Computed values

Experimentally, undoped Al0.25Ga0.25In0.5P (alloy, F-43m) has a band gap of 2.25 eV (disordered alloy, at direct-indirect crossover composition). At the TASK level, a neutral P interstitial in In2GaAlP4 [Pm] (32-atom cell) shows a theoretical largest energy gap near the Fermi level of 1.253 eV and a theoretical electronic gap between occupied and empty levels of 0.000 eV.